{"formula": "ThMnB2", "sg": "Pnma", "xc": "r2SCAN meta-GGA", "formation energy per atom [eV per atom]": -0.32}
{"formula": "CuCd2GaTe4", "sg": "I-42m", "xc": "HSE06+D3", "formation energy per atom [eV per atom]": -0.39}
{"formula": "Cu2SiTe3", "sg": "Cc", "xc": "HSE06 hybrid DFT", "formation energy per atom [eV per atom]": -0.20}
{"formula": "ZnInSnN3", "sg": "Pnnm", "xc": "r2SCAN meta-GGA", "formation energy per atom [eV per atom]": -0.07}